Simulation summary

When La2Zn4Al3Si (P-4m2) is calculated with r2SCAN meta-GGA, the imaginary dielectric function ε2 (interband only) at 0.5 eV is 91, the imaginary dielectric function ε2 (interband only) at 0.75 eV is 54, the imaginary dielectric function ε2 (interband only) at 1 eV is 37, the imaginary dielectric function ε2 (interband only) at 1.25 eV is 30, the imaginary dielectric function ε2 (interband only) at 1.5 eV is 29 and the imaginary dielectric function ε2 (interband only) at 2 eV is 28. When ordered Sr0.75Ca0.25Al2 (No. 160) is calculated with r2SCAN meta-GGA, the imaginary dielectric function ε2 (interband only) at 3 eV is 11 and the imaginary dielectric function ε2 (interband only) at 5 eV is 4.7. We ran r2SCAN meta-GGA on YbPdAl (Pnma) and found that its imaginary dielectric function ε2 (interband only) at 3 eV is 8.7 and its imaginary dielectric function ε2 (interband only) at 5 eV is 4.6. When VNb2Ta (No. 123) is calculated with r2SCAN meta-GGA, the imaginary dielectric function ε2 (interband only) at 0.5 eV is 122, the imaginary dielectric function ε2 (interband only) at 0.75 eV is 95, the imaginary dielectric function ε2 (interband only) at 1 eV is 43, the imaginary dielectric function ε2 (interband only) at 1.25 eV is 26, the imaginary dielectric function ε2 (interband only) at 1.5 eV is 21 and the imaginary dielectric function ε2 (interband only) at 2 eV is 22. When Mn2FeGeN (P4/mmm) is calculated with r2SCAN meta-GGA, the imaginary dielectric function ε2 (interband only) at 3 eV is 14 and the imaginary dielectric function ε2 (interband only) at 5 eV is 8.0. When Ba4Au3In (Pmm2) is calculated with r2SCAN meta-GGA, the imaginary dielectric function ε2 (interband only) at 0.5 eV is 56, the imaginary dielectric function ε2 (interband only) at 0.75 eV is 37, the imaginary dielectric function ε2 (interband only) at 1 eV is 24, the imaginary dielectric function ε2 (interband only) at 1.25 eV is 17, the imaginary dielectric function ε2 (interband only) at 1.5 eV is 14 and the imaginary dielectric function ε2 (interband only) at 2 eV is 7.7. We ran r2SCAN+rVV10 on Cu2SiTe4 (I-42m) and found that its imaginary dielectric function ε2 (interband only) at 3 eV is 3.3 and its imaginary dielectric function ε2 (interband only) at 5 eV is 9.5. When Ta3RhS6 (No. 182) is calculated with r2SCAN meta-GGA, the imaginary dielectric function ε2 (interband only) at 3 eV is 11 and the imaginary dielectric function ε2 (interband only) at 5 eV is 7.3.